First-principles data

With HSE06 hybrid DFT, we obtain for the (101) surface of tetragonal Ba2YCu3O6 in P4/mmm (ending in CuO over Ba, from the bulk band edges) an ionization potential of 4.56 eV.
With r2SCAN meta-GGA, we obtain for a (111)-oriented surface of half-Heusler YPdSb in F-43m (outermost layer half a plane of Y, subsurface Pd, from the bulk band edges) an ionization potential of 2.28 eV.
With r2SCAN+U, we obtain for the (001) surface of CaTiF5 in C2/c (ending in half a plane of CaF over F, from the bulk band edges) an ionization potential of 5.91 eV.
With r2SCAN meta-GGA, we obtain for a (100)-oriented surface of Ce1 Hf7 O16 in P-1 (outermost layer O, subsurface O and 2 O, from the bulk band edges) an ionization potential of 5.95 eV.
With r2SCAN meta-GGA, we obtain for a (110)-oriented surface of low-temperature Ru₂Ge₃ (outermost layer Ge, subsurface Ge and 2 Ru, from the bulk band edges) an ionization potential of 4.49 eV.
Calculations on a (110)-oriented surface of Ag1 Cs1 F3 in I4/mcm (outermost layer half a plane of Cs, subsurface F, from the bulk band edges) with HSE06 hybrid DFT yield an ionization potential of 5.94 eV.
With r2SCAN meta-GGA, we obtain for a (101)-oriented surface of La1 Rh1 S3 in Pnma (outermost layer S, subsurface La, from the bulk band edges) an ionization potential of 5.34 eV.
With HSE06 hybrid DFT, we obtain for the (010) surface of CuPO3F in P-1 (ending in half a plane of O over CuO, F, P, O, half a plane of O and F, from the bulk band edges) an ionization potential of 8.46 eV.
With HSE06 hybrid DFT, we obtain for a (311)-oriented surface of Ge1 Ir1 V1 in F-43m (outermost layer half a plane of Ir, subsurface V, from the bulk band edges) an ionization potential of 4.47 eV.
Calculations on a (100)-oriented surface of tetragonal yttrium sulfofluoride (outermost layer YSF, subsurface YSF, from the bulk band edges) with HSE06 hybrid DFT yield an ionization potential of 6.18 eV.
Calculations on a (001)-oriented surface of tin(II) sulfate (SnSO₄) in P-1 (outermost layer O, subsurface Sn, from the bulk band edges) with HSE06 hybrid DFT yield an ionization potential of 6.13 eV.
Calculations on a (001)-oriented surface of Ga2 Sr1 Te4 in Cccm (outermost layer half a plane of Sr, subsurface Te, from the bulk band edges) with r2SCAN+rVV10 yield an ionization potential of 4.06 eV.
With r2SCAN+U, we obtain for a (010)-oriented surface of Co1 O14 S2 Te2 Y2 in P-1 (outermost layer O, subsurface O and OTe, from the bulk band edges) an ionization potential of 6.95 eV.
With HSE06 hybrid DFT, we obtain for a (100)-oriented surface of Au1 Cu1 Se4 in P2₁/m (outermost layer Cu, subsurface Se, from the bulk band edges) an ionization potential of 4.87 eV.
Calculations on the (101) surface of PuOF in P4/nmm (ending in OF over Pu, from the bulk band edges) with r2SCAN meta-GGA yield an ionization potential of 2.93 eV.
With HSE06 hybrid DFT, we obtain for a (211)-oriented surface of N12 P6 Se1 Zn4 in I-43m (outermost layer half a plane of N, subsurface 2 P, from the bulk band edges) an ionization potential of 7.74 eV.
With HSE06 hybrid DFT, we obtain for a (11-20)-oriented surface of Ba1 F6 Se1 in R-3m (outermost layer 2 F, subsurface BaSeF₂, from the bulk band edges) an ionization potential of 7.50 eV.
With HSE06 hybrid DFT, we obtain for a (100)-oriented surface of Ge1 O8 Sr6 in Fm-3m (outermost layer O, subsurface Sr₄O₂, from the bulk band edges) an ionization potential of 4.34 eV.
With HSE06 hybrid DFT, we obtain for the (100) surface of sarcopside-type Ni3(PO4)2 in P21/c (ending in O over NiPO2, from the bulk band edges) an ionization potential of 8.98 eV.
Calculations on a (010)-oriented surface of La2 N5 Ti1 V1 in Cmc2₁ (outermost layer half a plane of N, subsurface N, from the bulk band edges) with r2SCAN meta-GGA yield an ionization potential of 5.32 eV.
With HSE06 hybrid DFT, we obtain for the (10-12) surface of VS in P63/mmc (ending in S over 2 V, from the bulk band edges) an ionization potential of 4.93 eV.
Calculations on a (10-11)-oriented surface of 2H-silver iron oxide (outermost layer half a plane of Fe, subsurface O, from the bulk band edges) with HSE06 hybrid DFT yield an ionization potential of 5.33 eV.
With r2SCAN+U, we obtain for a (101)-oriented surface of F6 Mn1 Nb1 in P-1 (outermost layer F, subsurface 2 F, from the bulk band edges) an ionization potential of 5.17 eV.
With r2SCAN meta-GGA, we obtain for a (100)-oriented surface of Ir1 O12 Sr4 Ti3 in P4/m (outermost layer 2 O, subsurface Sr₂TiIrO₂, from the bulk band edges) an ionization potential of 5.22 eV.
With r2SCAN+rVV10, we obtain for the (001) surface of BeSnSb2 in I-42d (ending in half a plane of Sb over BeSn, from the bulk band edges) an ionization potential of 4.78 eV.
With r2SCAN meta-GGA, we obtain for a (010)-oriented surface of Al4 Ba1 O7 in Pnma (outermost layer BaO, subsurface Al, from the bulk band edges) an ionization potential of 6.05 eV.
With r2SCAN meta-GGA, we obtain for a (100)-oriented surface of I1 Na1 O6 Pb2 in P2₁/c (outermost layer half a plane of Na, subsurface O, from the bulk band edges) an ionization potential of 5.08 eV.
With HSE06 hybrid DFT, we obtain for a (11-2)-oriented surface of Ba1 Cu1 S4 Ta1 in P2₁/m (outermost layer CuS, subsurface BaS, from the bulk band edges) an ionization potential of 5.56 eV.
Calculations on a (100)-oriented surface of rutile germanium(IV) oxide (outermost layer O, subsurface Ge, from the bulk band edges) with r2SCAN meta-GGA yield an ionization potential of 8.63 eV.
Calculations on a (10-10)-oriented surface of Al3 Cl12 Dy1 in P3₁12 (outermost layer 2 Cl, subsurface 2 Al, 4 Cl, 2 Cl, Dy (out of DyCl₂) and 4 Cl, from the bulk band edges) with HSE06 hybrid DFT (remark: 4f levels left out) yield an ionization potential of 9.51 eV.
With r2SCAN meta-GGA, we obtain for a (02-21)-oriented surface of Hf1 O6 Sr4 in R-3c (outermost layer O (out of Sr₂O₂), subsurface O and Sr, from the bulk band edges) an ionization potential of 4.41 eV.
Calculations on a (010)-oriented surface of lanthanum phosphinate (La(H₂PO₂)₃) in P-1 (outermost layer HO, subsurface H, from the bulk band edges) with r2SCAN meta-GGA yield an ionization potential of 6.63 eV.